Task: estimate the HSE06 ΔSCF on r2SCAN+rVV10 geometries result for a surface Si atom (bonded to 4 Si; 2.4 Å below the surface's top heavy atom; one of 9 alike) of OH-terminated Si(111) (one OH per surface Si atom) (remark: an idealized termination).
Answer: Si 2p3/2 ionization potential (IP, relative to vacuum, aligned to one experimental line) 103.51 eV and ΔBE(Si 2p3/2) vs. the substrate peak -0.28 eV

Q: What does harmonic transition-state theory on rev-vdW-DF2 give for dissociation of adsorbed Mo(CH2CCH2) into Mo* and CH2CCH2* on Mo(111) (remark: this method missed its lab check on barriers; the saddle has no imaginary mode on a rigid slab)?
A: The base-10 logarithm of the forward reaction rate constant in s⁻¹ at 200 °C is 6.3, the base-10 logarithm of the forward reaction rate constant in s⁻¹ at 300 °C is 7.5, the base-10 logarithm of the forward reaction rate constant in s⁻¹ at 400 °C is 8.4 and the log10 of the reverse reaction rate per site in s⁻¹ at unit coverages and 300 °C is 8.9.

Q: What does transition-state theory on r2SCAN+rVV10 give for the reaction Ru(EtCp)2 → C14H17Ru* + H* (by C-H scission, on the surface's metal atoms; Ru(EtCp)2 = bis(ethylcyclopentadienyl)ruthenium) at a full inhibitor layer of butanal (bound by butanal → C4H7O* + ½ H2; 5.6 per nm²), less one molecule per cell, on pristine TiN(100) (1.78 nm² cell, gas at 10 Pa) (remark: not checked against measurements; a higher saddle may lie on the way; an unconfirmed saddle; assumes that the H is carried off; with estimated vibrations)?
A: The common logarithm of the net per-site reaction rate in s⁻¹ at 150 °C, competition from other reactions ignored is -19.1, the common logarithm of the net per-site reaction rate in s⁻¹ at 250 °C, competition from other reactions ignored is -15.6 and the common logarithm of the net per-site reaction rate in s⁻¹ at 350 °C, competition from other reactions ignored is -13.2.

Q: What does r2SCAN+rVV10 give for the etch step (*O)3SiF + H(g) → (*O)2SiF• + *OH (H• breaking the Si-O back bond, from the O side) on amorphous SiO2 surface with an OH density of 4.1 nm⁻² (at a site where one Si atom starts bonded to F at 1.58, O at 1.60, O at 1.61, O at 1.63 Å, 1.45 nm² cell) (remark: one patch of a glass that a learned potential made; one site of one small amorphous model; the reference surface relaxed to a lower form; the surface is metastable, as it has a lower form)?
A: The r(O-H) at the TS, bond formed is 1.21 angstrom, the Si-O separation at the saddle point (bond broken in the reaction) is 1.82 angstrom and the ω_imag at the TS, lower bound on its absolute value is 1104 cm^-1.

Task: estimate the TASK result for N substituting for O close to the interface between amorphous Al2O3 and bixbyite In2O3(001) (2.5 Å into the bixbyite In2O3 from interface 1) (remark: one site in one model; a metastable level in HSE06; the same calculation in HSE06 missed its lab check).
Answer: E(+3/+2) − EV in bixbyite In2O3 1.09 eV, E(+2/+1) − EV in bixbyite In2O3 0.92 eV and E(+1/0) − EV in bixbyite In2O3 0.25 eV

Q: What does binary-encounter-Bethe (BEB) theory on Hartree-Fock orbitals with an ωB97M-V threshold give for gaseous Zn(NHtBu)2 (name: bis(tert-butylamido)zinc) (remark: not checked against measurements)?
A: The maximum total ionisation cross section by electron impact is 28.2 Å² and the electron kinetic energy at the ionisation cross-section peak (E_peak) is 78 eV.

Task: estimate the DFT-r2SCAN result for 12.1 F atoms/nm² at the interface between CsCl-type NiAl(110) and CsCl-type NiAl(110) (listed from the bottom up, close-packed rows parallel) (remark: an idealized interface; a lower structure may exist).
Answer: average net charge of the interlayer's fluorine atoms from Bader partitioning -0.96 e, minimum F–Al separation 1.77 angstrom and minimum F–Ni separation 2.79 angstrom

Task: estimate the ωB97X-D3(BJ) result for the encounter complex for gas-phase conversion of NbF5 and Al(C2H5)3 into Nb(C2H5)F4 and Al(C2H5)2F by ligand exchange (singlet).
Answer: d(Al–F) for the bond formed by the reaction 2.04 angstrom and Al–F Mayer BO (bond made in the reaction) 0.24

Q: What does r2SCAN+rVV10//rev-vdW-DF2 give for the NH2(ads) layer on C49-TiSi2(021) (Si-term., a < c < b) (1.36 nm² cell) (remark: not checked against measurements; the surface itself rearranges; lies above a mixture of thinner and denser layers in rev-vdW-DF2)?
A: The mean reaction energy per adsorbate for forming the adlayer from NH3(g) and H2(g), at 8.8 nm⁻² is -0.71 eV.

Q: What does DFT-r2SCAN give for Mg on Ga's site in GaAl7N8 (space group Cm) (an ordered alloy)?
A: The Bader charge of the Mg atom in charge state -1 is 1.69 e.

Q: What does LC-ωPBE-D3(BJ)/SMD//B3LYP-D4 give for the wet-etch step in which HF and H3O⁺ in water jointly break the Sc-O bond of the Sc2O3 cluster model Sc(OH)2(H2O)-OSc(OH)2(H2O) (3 further explicit waters, etchant at 1 mol/L, its parts already together, a path on which the metal first binds the new group) (remark: this method missed its lab check; includes the metal's uptake of water; the metal may hold too few waters; forms with a further bridge, which can be much lower, were left out)?
A: The Gibbs free energy of association of the separated reactants into the reactant complex at 25 °C is -138.9 kJ mol⁻¹, the first transition-state free energy referenced to the reactants at infinite separation (scandium–fluorine bond formation, 25 °C) is -97.7 kJ mol⁻¹, the Gibbs free energy change from the separated reactants to the bond-intact intermediate bearing a new non-water ligand on the metal center at 25 °C is -173.9 kJ mol⁻¹, the ΔG(isolated reactants → transition state 2) for cleavage of the Sc–O bond at 25 °C is -118.9 kJ mol⁻¹ and the ΔG of the product complex vs. separated reactants (25 °C) is -131.5 kJ mol⁻¹.

Task: estimate the r2SCAN + T-matrix and Boltzmann transport result for a substitutional Li impurity at the In site (Li(In)) in indium gallium zinc oxide (space group No. 160) (ordered model, charge -2, no free-carrier scattering, averaged over directions) (remark: this method missed its lab check on dopants that give free carriers; the defect's scattering is probably a little low; the real, disordered material conducts heat much less well; rough, as an atom is too loosely held to be harmonic).
Answer: defect density required to reduce the lattice thermal conductivity by 10% at 300 K 3.6e+19 cm⁻³ and defect density required to reduce the lattice thermal conductivity by 50% at 300 K 5.6e+20 cm⁻³

Task: estimate the rev-vdW-DF2 result for SiCl2SiCl3 adsorbed on the (010) surface of NiSi with mixed Ni/Si termination (lattice parameters b < a < c).
Answer: net Bader charge of the adsorbate -0.73 e, work function change upon adsorption at one adsorbate per 1.16 nm² 0.52 eV and harmonic ν_max of the adsorbate 568 cm^-1

Q: What does HSE06 on r2SCAN+rVV10 geometries give for ilmenite-type RbTaO3 (stress-free) (remark: not checked against measurements; the ilmenite-type cell's phonons weren't tested)?
A: The excess energy over the perovskite form is -286.1 meV per formula unit.

Task: estimate the HSE06 on r2SCAN geometries result for an In atom (bonded to 6 O; to 5 O without the defect; 3.72 Å from the defect) at interstitial H (charge -1; as H on metal; nearest metals Ga at 1.6 Å, In at 2.7 Å, Zn at 2.8 Å, In at 3.1 Å and Ga at 3.5 Å) in amorphous In-Ga-Zn oxide (In:Ga:Zn = 2:2:1) (remark: such values missed their lab check, which had only other elements; a learned potential made the glass; usually not the lowest form at this charge; includes a lasting rearrangement of the glass; the sign means little, as η is near 1).
Answer: nuclear quadrupole interaction constant C_Q(¹¹⁵In) -168 MHz

Q: What does harmonic transition-state theory on r2SCAN+rVV10//rev-vdW-DF2 give for the reaction Cu(dmap)2* → Cu(CH3N(CH3)CH2CH(CH2)O)(dmap)* + H* on Al-terminated θ-CuAl2(001) precovered with 21.9 Cu per nm² (1.83 nm² cell, dmap: 1-dimethylamino-2-propoxide) (remark: the same calculation in rev-vdW-DF2 missed its lab check on clean surfaces' barriers; the layer has a lower arrangement that the search missed; the barrier may be far too high, as the path may not begin at the reactant's lowest pose; the surface itself rearranges; the layer rearranges into a lower form than its reference; the layer is metastable; may be too fast, as any rise to the separated fragments isn't counted)?
A: The log10 γ at 300 °C, γ = reaction probability per gas-surface collision is 0.0.